DFT results

Task: estimate the rev-vdW-DF2 result for SrGe₂Te₃ in P3̄m1.
Answer: hole effective mass mh* harmonically averaged over directions 0.202 m0, G_Hill 30.28 GPa, Young's modulus E in the Hill approximation 74.05 GPa, single-crystal elastic constant C11 80.69 GPa and single-crystal elastic constant C12 17.16 GPa

Task: estimate the r²SCAN+SOC result for Sc₃Pt₂Al in Immm.
Answer: ΔEf -1.1 eV/atom

Task: estimate the r2SCAN result for Ba₂Bi₂O₅ in P4/mmm.
Answer: density 7.882 g/cc, mean nearest-neighbor separation 2.382 Å, lattice parameter a 4.556 Å, c-axis lattice parameter 7.841 Å and avg. NN distance at the Bi site (5 neighbors) 2.244 Å

Task: estimate the r2SCAN result for Ca₂LaTaO₆ in R3̄ (biaxially strained by +1.6% in the (0001) plane, cell otherwise fixed) (remark: without LO-TO splitting).
Answer: ω_max(Γ) 738 cm-1

Task: estimate the PBEsol result for Mo₄S₇Te in R3m.
Answer: DOS within ~0.4 eV of EF 0.582 states/eV per atom, G_Hill 29.62 GPa, Young's modulus E in the Hill approximation 78.05 GPa, single-crystal elastic constant C11 101.7 GPa, single-crystal elastic constant C12 49.20 GPa and single-crystal elastic constant C13 50.48 GPa

Task: estimate the PET-MAD-S 1.6 (machine-learned potential) result for VTaP₂ in Pmc2₁ (remark: without LO-TO splitting).
Answer: ω_max(Γ) 404 cm-1

Task: estimate the r2SCAN result for YbHgSn in P6₃mc (biaxial ε∥ = -2%, (0001) plane).
Answer: wavenumber of the lowest-lying optical phonon at the Brillouin zone centre (negative if imaginary) 56.44 cm-1

Q: What does HSE06 give for FrRbAg2Te2 in P-3m1 (on the lattice of FrKAg2Te2)?
A: The theoretical minimum vertical band gap is 1.298 eV.

Q: What does vdW-DF3-opt2 give for L12 Pt3Ag in Pm-3m?
A: The mean Fermi speed is 4.241 10⁵ m/s.

Task: estimate the PBEsol result for Au₂Ga in P6₃/mmc.
Answer: DOS within ~0.2 eV of EF 0.300 states/eV per atom, single-crystal elastic constant C11 99.88 GPa, single-crystal elastic constant C12 108.5 GPa, single-crystal elastic constant C13 116.0 GPa, single-crystal elastic constant C33 197.0 GPa and single-crystal elastic constant C44 69.08 GPa

Q: What does GFN1-xTB (tight binding) give for Zr₃SSe₅ in P3m1 (remark: doubtful: it relaxed to a cell whose proportions differ from the given one's by over 8%)?
A: The volume per atom is 24 Å³ per atom.

Q: What does OFR2 give for ZrIr₂ in Cmmm?
A: The DOS within ~0.2 eV of EF is 0.602 states/eV per atom.